1. CuGeLa3S7 (P6_3, No. 173), sulfur-site vacancy (V_S), site 6c at 0.11 0.59 0.73: r2SCAN with HSE06 band edges (remark: further charges may be stable) E(0/+2) - E_VBM 0.79 eV, E_CBM - E(0/+2) 1.91 eV